compound & method & distance to the closest Os atom at the transition state for the easiest surface hop [Å] & transition-state height above the clean surface's topmost atom, for the lowest-barrier hop [Å] & Bader partial charge at the lowest-barrier hop's transition state [e] & abs(m_s) of the adatom from Hirshfeld partitioning, saddle point of the lowest-barrier hop [Bohr magnetons] \\
\hline
one adsorbed Co atom on an Os(0001) substrate & r2SCAN+rVV10 & 2.39 & 1.92 & 0.32 & 2.15 \\